smithite (AgAsS₂) by r2SCAN shifted to the HSE06 gap → refractive index at 589 nm normal to the ab plane 3.10, refractive index for 589 nm light polarised parallel to the b-axis 3.18, refractive index for 589 nm light polarised parallel to the a-axis 3.32; vs measured: refractive index 3.27 (smithite, at 589 nm, single value for biaxial crystal)
Na2AgPaTe4 (P2/m) by r2SCAN+rVV10 shifted to the HSE06 gap → refractive index for 589 nm light polarised parallel to the a-axis 2.69, refractive index for 589 nm light polarised parallel to the b-axis 2.79, refractive index at 589 nm normal to the ab plane 3.05
Cs₂RbGaBi₂ (#72) by r2SCAN shifted to the HSE06 gap+SOC → refractive index for 589 nm light polarised parallel to the a-axis 2.83, refractive index for 589 nm light polarised parallel to the b-axis 2.73, index of refraction for c-polarized light (589 nm) 3.13
CaZrCl₆ (#12) by r2SCAN+rVV10 shifted to the HSE06 gap → refractive index for 589 nm light polarised parallel to the b-axis 1.85, refractive index at 589 nm at 30° to the c axis 1.89, refractive index for 589 nm light polarised at an angle of 14° to the a-axis 1.89
Br₂F₅ (#2) by r2SCAN+rVV10 shifted to the HSE06 gap → refractive index for 589 nm light polarised at an angle of 50° to the a-axis 1.66, refractive index for 589 nm light polarised at an angle of 35° to the b-axis 2.04, refractive index for 589 nm light polarised at an angle of 48° to the a-axis 2.89
YSbO₄ (#88) by r2SCAN shifted to the HSE06 gap → refractive index perpendicular to the c axis at 589 nm 2.00, index of refraction for c-polarized light (589 nm) 1.96
KCoMnCl5 (C2/c) by r2SCAN+U+rVV10 shifted to the HSE06 gap → refractive index for 589 nm light polarised at an angle of 6° to the a-axis 1.73, refractive index for 589 nm light polarised at an angle of 7° to the b-axis 1.75, principal refractive index at 589 nm (axis nearly normal to the ab plane) 1.77
NaAu(IO₃)₄ (#14) by r2SCAN shifted to the HSE06 gap → refractive index for 589 nm light polarised parallel to the b-axis 1.92, refractive index at 589 nm at 51° to the c axis 2.21, refractive index for 589 nm light polarised at an angle of 25° to the a-axis 2.31
C₁₃H₁₁ClN₂OPt (#2) by r2SCAN+rVV10 shifted to the HSE06 gap → refractive index for 589 nm light polarised at an angle of 22° to the a-axis 1.65, refractive index at 589 nm at 22° to the c axis 2.32, refractive index for 589 nm light polarised at an angle of 31° to the b-axis 3.55
K₂BaCu(NO₂)₆ (#69) by r2SCAN shifted to the HSE06 gap → refractive index for 589 nm light polarised parallel to the a-axis 1.73, refractive index for 589 nm light polarised parallel to the b-axis 1.73, index of refraction for c-polarized light (589 nm) 1.64
MgFe2(PO4)2 (P1) by r2SCAN+U shifted to the HSE06 gap → refractive index for 589 nm light polarised at an angle of 44° to the a-axis 1.71, refractive index for 589 nm light polarised at an angle of 25° to the b-axis 1.72, refractive index for 589 nm light polarised at an angle of 46° to the a-axis 1.73
BaSr4Cu2N4 (P4/ncc) by r2SCAN shifted to the HSE06 gap → refractive index perpendicular to the c axis at 589 nm 2.57, index of refraction for c-polarized light (589 nm) 3.77
K₃ScPu₂S₆ (#12) by r2SCAN+rVV10 shifted to the HSE06 gap → refractive index at 589 nm normal to the ab plane 2.12, refractive index for 589 nm light polarised parallel to the a-axis 2.41, refractive index for 589 nm light polarised parallel to the b-axis 2.45
SrNbO2N (Ima2) by r2SCAN shifted to the HSE06 gap → refractive index for 589 nm light polarised parallel to the a-axis 2.79, refractive index for 589 nm light polarised parallel to the b-axis 3.00, index of refraction for c-polarized light (589 nm) 2.45
CuAuGa₂Te₄ (#82) by r2SCAN+rVV10 shifted to the HSE06 gap → refractive index perpendicular to the c axis at 589 nm 4.39, index of refraction for c-polarized light (589 nm) 4.24
Cr₄Si₄O₁₃ (#2) by r2SCAN+U shifted to the HSE06 gap → refractive index for 589 nm light polarised at an angle of 15° to the b-axis 1.84, principal refractive index at 589 nm (axis nearly normal to the ab plane) 1.86, refractive index for 589 nm light polarised parallel to the a-axis 2.06